Calculated properties

Within LDA, a neutral Sc vacancy (12-fold site) in Sc5Ga2Te (space group Fmmm) (32-atom cell) is found to have a N(E) within ~0.4 eV of EF of 1.178 states/eV per atom.

Cu3 F2 O2(010) surface (space group P21/c) (thickness t = 6.0 Å) was studied in HSE06 (remark: doubtful: two programs disagree under PBEsol), where its magnetic moment equals 0.4 μB/atom.